Simulation summary

| compound | symmetry | case | theory | resistivity times mean free path, ρλ (along c) [10⁻¹⁶ Ω m²] |
|---|---|---|---|---|
| HfZrC2 | P4/mmm | on the lattice of HfTaC2 | r2SCAN | 30.34 |
| CaAl2Ge2 | #164 | - | PBEsol | 92.83 |